First-principles data

| compound | system | theory | remark | length of the breaking Zn-N bond in the transition state [angstrom] | net Bader charge of the adsorbate at the transition state [e] | ZPE(TS) − ZPE(reactant state) [eV] |
|---|---|---|---|---|---|---|
| surface reaction Zn(Me-amd)* ⟶ Zn* + Me-amd* on a Co(0001) slab | Me-amd: N,N'-dimethylacetamidinate | rev-vdW-DF2 | the saddle has no imaginary mode on a rigid slab | 2.34 | -0.50 | -0.04 |